compound	symmetry	functional	remark	result
P4/nmm PrSF(001) on Pm-3m BaSnO3(100), fit 3	-	r²SCAN+rVV10 with HSE06 band edges	4f levels left out	valence-band edge of PrSF above that of BaSnO$_3$ 1.25 eV; conduction-band edge of PrSF above that of BaSnO$_3$ 0.738 eV
trigonal Ta$_2$C (0001) on top of hexagonal WS$_2$ (0001)	-	r²SCAN+rVV10 with HSE06 band edges	this method failed a lab check: a barrier's change between two metals on one substrate	n-type barrier height 0.739 eV; p-type barrier height 0.765 eV
P4mm BaTiO3(110) on P21/c LaTaO4(100)	-	r²SCAN+rVV10 with HSE06 band edges	-	valence-band edge of BaTiO$_3$ above that of LaTaO$_4$ 0.358 eV; conduction-band edge of BaTiO$_3$ above that of LaTaO$_4$ -1.36 eV
Fm-3m NaCl(100) on P-4m2 AlGaAs2(001) [zincblende (100)]	-	r²SCAN+rVV10 with HSE06 band edges	-	valence-band edge of NaCl above that of AlGaAs$_2$ -3.46 eV; conduction-band edge of NaCl above that of AlGaAs$_2$ 1.47 eV
P63mc ZnO(10-10) on I41/a CaMoO4(101)	-	r²SCAN+rVV10	-	interface separation energy 1.04 J m-2; shortest interfacial contact distance 1.99 Å; interfacial dipole 1.45 eV
cubic Bi$_4$Ge$_3$O$_{12}$ (110)/cubic InP (110)	-	r²SCAN+rVV10 with HSE06 band edges	-	valence-band edge of Bi$_4$Ge$_3$O$_{12}$ above that of InP -1.73 eV; conduction-band edge of Bi$_4$Ge$_3$O$_{12}$ above that of InP 1.47 eV
P63mc ZnO(11-20) on I-42d MgGeP2(100)	-	r²SCAN+rVV10	-	interface separation energy 1.39 J m-2; shortest interfacial contact distance 1.66 Å; interfacial dipole -0.300 eV
tetragonal ScVO$_4$ (110) with a cubic TiC (100) overlayer	-	r²SCAN+rVV10	-	shortest interfacial contact distance 1.79 Å; interfacial dipole -0.446 eV
P213 CoSi(110) on Fm-3m Co(110)	-	r²SCAN+rVV10	-	interface separation energy 4.54 J m-2; shortest interfacial contact distance 2.25 Å; contact potential difference Φ(CoSi) − Φ(Co) 0.447 eV
1L-Mo$_{0.5}$W$_{0.5}$Se$_2$/1L-ZrSe$_2$	-	r²SCAN+rVV10	-	interlayer binding energy 15.8 meV Å⁻²; interlayer separation 3.46 Å; interfacial dipole -0.0850 eV
cubic BP (110)/cubic CoSb$_3$ (110)	-	r²SCAN+rVV10 with HSE06 band edges	-	valence-band edge of BP above that of CoSb$_3$ -0.306 eV; conduction-band edge of BP above that of CoSb$_3$ 0.850 eV
I4/mcm CoSn2(110) on F-43m BN(110)	-	r²SCAN+rVV10 with HSE06 band edges	this method failed a lab check: a barrier's change between two metals on one substrate	n-type barrier height 2.47 eV; p-type barrier height 3.32 eV
tetragonal Th$_2$N$_2$Te (103) with a cubic BaZrO$_3$ (110) overlayer	-	r²SCAN+rVV10	-	interface separation energy 1.66 J m-2; shortest interfacial contact distance 2.16 Å; interfacial dipole -0.219 eV
cubic La$_2$Zr$_2$O$_7$ (110)/rhombohedral PrAlO$_3$ (10$\bar{1}$4)	-	r²SCAN+rVV10 with HSE06 band edges	4f levels left out	valence-band edge of La$_2$Zr$_2$O$_7$ above that of PrAlO$_3$ 0.534 eV; conduction-band edge of La$_2$Zr$_2$O$_7$ above that of PrAlO$_3$ 0.636 eV
monoclinic RbTaO3	C2/m	r2SCAN	-	theoretical density 6.27 g/cm³; signed distance to the hull of all other phases (positive above) -14 meV per atom; cohesive energy 6.30 eV/atom
Zn$_{0.5625}$Mg$_{0.4375}$S$_{0.6875}$Se$_{0.3125}$/Al$_{0.3125}$Ga$_{0.6875}$P$_{0.6875}$Sb$_{0.3125}$ heterostructure, coherently strained to (110)-oriented Ge	-	HSE06 + SOC	-	valence-band edge of Zn$_{0.5625}$Mg$_{0.4375}$S$_{0.6875}$Se$_{0.3125}$ above that of Al$_{0.3125}$Ga$_{0.6875}$P$_{0.6875}$Sb$_{0.3125}$ -1.83 eV; calculated energy gap of Zn$_{0.5625}$Mg$_{0.4375}$S$_{0.6875}$Se$_{0.3125}$ 3.18 eV; calculated energy gap of Al$_{0.3125}$Ga$_{0.6875}$P$_{0.6875}$Sb$_{0.3125}$ 1.50 eV
cubic CaO (100)/cubic BAs (100)	-	r²SCAN+rVV10 with HSE06 band edges	-	valence-band edge of CaO above that of BAs -3.42 eV; conduction-band edge of CaO above that of BAs 0.136 eV
Pt(001) on Hf-ended SrHfO3(101) (orthorhombic perovskite structure)	-	r²SCAN+rVV10 with HSE06 band edges	-	n-type barrier height 3.31 eV
tetragonal LuPO$_4$ (100)/tetragonal CuInSe$_2$ (101)	-	r²SCAN+rVV10 with HSE06 band edges	-	valence-band edge of LuPO$_4$ above that of CuInSe$_2$ -3.39 eV; conduction-band edge of LuPO$_4$ above that of CuInSe$_2$ 4.16 eV
cubic CoSi$_2$ (111) with a hexagonal Dy (0001) overlayer	-	r²SCAN+rVV10	-	interface separation energy 4.03 J m-2; shortest interfacial contact distance 2.62 Å; contact potential difference Φ(Dy) − Φ(CoSi$_2$) -1.87 eV
cubic Co (111) on top of cubic Rb$_2$TeCl$_6$ (111)	-	r²SCAN+rVV10 with HSE06 band edges	this method failed a lab check: a barrier's change between two metals on one substrate	n-type barrier height 1.37 eV; p-type barrier height 1.70 eV
cubic Ag (100) with a hexagonal VP (10$\bar{1}$0) overlayer	-	r²SCAN+rVV10	-	interface separation energy 1.79 J m-2; shortest interfacial contact distance 2.54 Å; contact potential difference Φ(VP) − Φ(Ag) 0.497 eV
P-3m1 HfTe2(0001) on F-43m InSb(110)	-	r²SCAN+rVV10 with HSE06 band edges	this method failed a lab check: a barrier's change between two metals on one substrate	n-type barrier height 0.0936 eV; p-type barrier height -0.00488 eV
Re$_3$W/amorphous Al$_2$O$_3$	-	r²SCAN with HSE06 band edges	a learned potential made the glass; doubtful	p-type barrier height 4.22 eV